Simulation summary

Crystal; Space group; Functional; Remark; Result
AgCuN2O4; Cm; DFT-PBE; doubtful; m_e* 2.76 mₑ
TiTaN2; P-6m2; HSE06+D3(BJ); -; computed bandgap energy 0.00 eV